DFT results

PBEsol run on PdAu2In2 (space group No. 164) finished: (ρλ)_c = 9.842 10⁻¹⁶ Ω m²
HSE06 run on Mg5CdTe6 (space group P31m) finished: computed E_gap = 2.94 eV
PBEsol run on GaIn3Sc3N7 (space group No. 160), ε_biax = +1% in the (0001) plane finished: lowest zone-center optical phonon frequency (negative if imaginary) = 64.40 1/cm
PBEsol run on Al2MgSiO6 (space group No. 148) (remark: without LO-TO splitting) finished: highest phonon wavenumber at q = 0 (without LO–TO splitting) = 786 1/cm
PBEsol run on W2TaMo2N5 (space group No. 156) finished: bulk modulus B0 = 380 GPa
SCAN0 run on TiZrS2Se2 (space group No. 156) finished: computed smallest direct gap = 1.895 eV
r²SCAN run on Bi3PdZr2 (space group No. 115) finished: mean atomic volume = 24.3 Å³/atom
PET-OMat-S (machine-learned potential) run on In5Sb3Se3 (space group No. 25) finished: mean atomic volume = 35.9 Å³/atom